* amorphous-phase InGaZnO4, O atom (bonded to 1 In, 2 Ga and 1 Zn; 2.49 Å from the defect) at an O vacancy holding one H (charge -1; as H on metal; the missing O was bonded to 2 Ga and 1 Zn; nearest metals In at 2.0 Å, In at 2.1 Å, In at 2.4 Å, Ga at 2.8 Å and Ga at 3.5 Å): HSE06 on r2SCAN geometries (remark: such values missed their lab check; a learned potential made the glass; it may ionize in a larger cell; metals trap two of the electrons, and in HSE06 such forms are almost never as stable as charge +1) nuclear quadrupole coupling constant C_Q of ¹⁷O 1.66 MHz